Within PBEsol, MgTiTe₂ (space group P6₃/mmc) (in the MgZrTe₂ lattice) is found to have a bulk elastic modulus of 51 GPa.
Y₃PdNiCuSi₃ (space group P6̄) was studied in r2SCAN, where its bulk elastic modulus equals 112 GPa.
Hf₂ZrGeO₈ (space group Cmmm) was studied in MACE-MPA-0 (machine-learned potential), where its bulk elastic modulus equals 194 GPa.
Within HSE06, LaNiGaSi (space group Cmcm) is found to have a bulk elastic modulus of 99 GPa.
Sr₄CaTe₅ (space group R3̄m) was studied in SevenNet-l3i5 (machine-learned potential), where its bulk elastic modulus equals 33 GPa.
AlB₄P₄Sb (space group Imm2) was studied in MACE-MPA-0 (machine-learned potential), where its bulk elastic modulus equals 118 GPa.
Within r2SCAN, NbAu₇ (space group Fm3̄m) (remark: doubtful: the cells may be in different spin or electronic states, so their differences needn't come from the stated change) is found to have a bulk elastic modulus of 160 GPa.
Within MACE-MPA-0 (machine-learned potential), Ru₂Nb₂C₃ (space group C2/m) is found to have a bulk elastic modulus of 214 GPa.
Fe₁₂Mn₃Ni (space group Pm3̄m) was studied in PBEsol, where its bulk elastic modulus equals 222 GPa.
Ti₆CrNi₅ (space group Cmmm) was studied in MACE-MPA-0 (machine-learned potential) (remark: doubtful: the cell is unstable against strain in DFT), where its bulk elastic modulus equals 137 GPa.
KSrHgSb (space group P4̄3m) was studied in PBEsol, where its bulk elastic modulus equals 24 GPa.
Within PET-OMat-S (machine-learned potential), MnPd3 (space group P63/mmc) is found to have a bulk elastic modulus of 147 GPa.
LiSb3O4Br2 (space group Amm2) (on the lattice of LiSb3O4Cl2) was studied in r2SCAN, where its bulk elastic modulus equals 75 GPa.
Within MACE-MPA-0 (machine-learned potential), Cu5Co6Ga (space group Cmmm) is found to have a bulk elastic modulus of 159 GPa.
GaBN₂ (space group P3m1) was studied in MACE-MPA-0 (machine-learned potential), where its bulk elastic modulus equals 197 GPa.
Within MACE-MPA-0 (machine-learned potential), Ta₃W₂Mo₃ (space group Pmmm) is found to have a bulk elastic modulus of 302 GPa.